FrK2Ag3Bi2 (R-3m) was studied in HSE06, where its formation energy equals -0.3 eV atom⁻¹.
TaPtGe (Pnma) was studied in r2SCAN, where its formation energy equals -0.4 eV atom⁻¹.
Ag8Ge (I4/mmm) was studied in PET-OMat-S (machine-learned potential), where its formation energy equals 0.0 eV atom⁻¹.
Nb3WC4 (R-3m) was studied in r2SCAN+SOC (remark: doubtful: it includes the strain energy of another functional's geometry), where its formation energy equals -0.5 eV atom⁻¹.
Cs2PdH2 (Pnnm) was studied in HSE06, where its formation energy equals -0.3 eV atom⁻¹.
Within rev-vdW-DF2, HfTi4N4 (I4/m) (remark: doubtful: it includes the strain energy of another functional's geometry) is found to have a formation energy of -1.8 eV atom⁻¹.
Y3Co2 (P-3m1) was studied in PBEsol, where its formation energy equals -0.1 eV atom⁻¹.
Within MACE-MPA-0 (machine-learned potential), Zn3HgS2Se2 (C2) is found to have a formation energy of -0.6 eV atom⁻¹.
Within r2SCAN, Mn2SeSO8 (Amm2) is found to have a formation energy of -1.5 eV atom⁻¹.
Within HSE06, Fe4Pd3Pt2 (Imm2) (remark: doubtful: it includes the strain energy of another functional's geometry) is found to have a formation energy of -0.4 eV atom⁻¹.
Ti4Fe (I4/m) was studied in HSE06 (remark: doubtful: it includes the strain energy of another functional's geometry), where its formation energy equals 0.1 eV atom⁻¹.
Within HSE06, Cr4AlGeC2 (P-6m2) (remark: doubtful: it includes the strain energy of another functional's geometry) is found to have a formation energy of 0.4 eV atom⁻¹.
Within LDA, Sc3SiC (Pm-3m) is found to have a formation energy of -0.8 eV atom⁻¹.
TiW4Si10 (I4/mmm) was studied in rev-vdW-DF2, where its formation energy equals -0.3 eV atom⁻¹.
CsMgBi (P4/nmm) was studied in r2SCAN, where its formation energy equals -0.6 eV atom⁻¹.
TiCo2P2 (P-3m1) was studied in PET-OMat-S (machine-learned potential), where its formation energy equals -0.8 eV atom⁻¹.